- ordered Sr₃.₅Ca₀.₅PdO₆ (space group R32), conduction-band electrons: HSE06+SOC S at carrier concentration 1e+18 cm⁻³ and T = 300 K -754 μV K⁻¹, S at carrier concentration 1e+19 cm⁻³ and T = 300 K -555 μV K⁻¹, S at carrier concentration 1e+20 cm⁻³ and T = 300 K -358 μV K⁻¹, S at carrier concentration 1e+21 cm⁻³ and T = 300 K -169 μV K⁻¹
- AlNbO4 (space group Pbcn), holes: r2SCAN+SOC S at carrier concentration 1e+18 cm⁻³ and T = 300 K 630 μV K⁻¹, S at carrier concentration 1e+19 cm⁻³ and T = 300 K 432 μV K⁻¹, S at carrier concentration 1e+20 cm⁻³ and T = 300 K 240 μV K⁻¹, S at carrier concentration 1e+21 cm⁻³ and T = 300 K 96 μV K⁻¹
- C₄IrSc₃ (space group Immm), hole carriers: r2SCAN+SOC (remark: The undoped crystal's own electrons and holes change the coefficient by 10 μV/K or more up to 10²¹ per cm³ at 300 K, up to 10²¹ at 600 K and up to 10²¹ at 900 K, and the second set's often at heavier doping and lower temperature too. Those values hang on the overlap, and on giving electrons and holes the same relaxation time. r2SCAN can close a real gap) S at carrier concentration 1e+18 cm⁻³ and T = 300 K 8 μV K⁻¹, S at carrier concentration 1e+19 cm⁻³ and T = 300 K 8 μV K⁻¹, S at carrier concentration 1e+20 cm⁻³ and T = 300 K 8 μV K⁻¹, S at carrier concentration 1e+21 cm⁻³ and T = 300 K 7 μV K⁻¹
- Ag₂CaF₆Mg (space group P2₁/c), conduction-band electrons: r2SCAN+SOC S at carrier concentration 1e+18 cm⁻³ and T = 300 K -409 μV K⁻¹, S at carrier concentration 1e+19 cm⁻³ and T = 300 K -218 μV K⁻¹, S at carrier concentration 1e+20 cm⁻³ and T = 300 K -71 μV K⁻¹
- F₂OPb₂ (space group P4₂/nmc), conduction-band electrons: r2SCAN+SOC S at carrier concentration 1e+18 cm⁻³ and T = 300 K -429 μV K⁻¹, S at carrier concentration 1e+19 cm⁻³ and T = 300 K -238 μV K⁻¹, S at carrier concentration 1e+20 cm⁻³ and T = 300 K -85 μV K⁻¹, S at carrier concentration 1e+21 cm⁻³ and T = 300 K -21 μV K⁻¹
- F₆MgNi (space group R3̄), hole carriers: r2SCAN+U+SOC (remark: The holes are so heavy that they may hop rather than move in bands, which the calculation assumes) S at carrier concentration 1e+18 cm⁻³ and T = 300 K 851 μV K⁻¹, S at carrier concentration 1e+19 cm⁻³ and T = 300 K 653 μV K⁻¹, S at carrier concentration 1e+20 cm⁻³ and T = 300 K 454 μV K⁻¹, S at carrier concentration 1e+21 cm⁻³ and T = 300 K 255 μV K⁻¹
- tantalum trisulphide (TaS₃) (space group P2₁/m), conduction-band electrons: r2SCAN+SOC (remark: The undoped crystal's own electrons and holes change the coefficient by 10 μV/K or more up to 10¹⁹ per cm³ at 300 K, up to 10²⁰ at 600 K and up to 10²⁰ at 900 K, and the second set's often at heavier doping and lower temperature too. Those values hang on the gap, and on giving electrons and holes the same relaxation time. r2SCAN usually makes a gap too narrow. HSE06 gives these bands a gap of 0.49 eV) S at carrier concentration 1e+18 cm⁻³ and T = 300 K -68 μV K⁻¹, S at carrier concentration 1e+19 cm⁻³ and T = 300 K -247 μV K⁻¹, S at carrier concentration 1e+20 cm⁻³ and T = 300 K -112 μV K⁻¹, S at carrier concentration 1e+21 cm⁻³ and T = 300 K -13 μV K⁻¹
- Sr6Se5S (space group C2/m), holes: r2SCAN+SOC S at carrier concentration 1e+18 cm⁻³ and T = 300 K 511 μV K⁻¹, S at carrier concentration 1e+19 cm⁻³ and T = 300 K 315 μV K⁻¹, S at carrier concentration 1e+20 cm⁻³ and T = 300 K 138 μV K⁻¹, S at carrier concentration 1e+21 cm⁻³ and T = 300 K 42 μV K⁻¹